First-principles data

4H-silicon carbide, pair made of a P dopant on a C site and a Be dopant on a Si site, 4H polytype, charge 0, spin 1/2, on the hexagonal site of Si and the quasi-cubic site of C, about C1 symmetry, nucleus: C with 1 Be at 1.81 Å and 3 Si at 1.85 to 1.86 Å, 2.95 Å from the atom with the most spin
functional: DFT-HSE06
carbon-13 contact hyperfine coupling: 12.9 MHz
dipolar ¹³C hyperfine coupling constant T (A∥ = a_iso + 2T): 7.40 MHz
atomic spin population (Voronoi partitioning): 0.070 electrons
s-projected spin magnetization within the atom's PAW sphere: 0.003 electrons
local p-channel spin population (PAW-sphere projection): 0.041 electrons

cubic diamond (carbon), Na at a substitutional site, charge -2, spin 1/2, about C3v symmetry, nucleus: C with 4 C at 1.52 to 1.55 Å, 2.23 Å from the atom with the most spin, mean of 3 alike
functional: r²SCAN on HSE06 geometries
remark: in a test radical the isotropic part was over 25% off the all-electron value
carbon-13 contact hyperfine coupling: 46.3 MHz
dipolar ¹³C hyperfine coupling constant T (A∥ = a_iso + 2T): 4.56 MHz